| Formula | Space group | Functional | Relative volume change on filling with lithium [%] | Average open-circuit voltage (OCV) for Li insertion [V] | E_hull of the Li-filled phase (that phase excluded from the hull) [meV per atom] | Incorporated Li content x (atoms/f.u.) | Average binding energy Eb of Li inserted into the lattice voids [eV] |
|---|---|---|---|---|---|---|---|
| BeV2O6 | C2/c | r²SCAN+U | -2.0 | 2.82 | 86 | 1 | 2.82 |
| NiTi(PO4)2 | Pnnm | r²SCAN+U | 3.7 | 2.91 | 39 | 1 | 2.91 |
| triclinic nickel metavanadate | - | r²SCAN+U | 2.1 | 2.85 | 48 | 0.67 | 2.85 |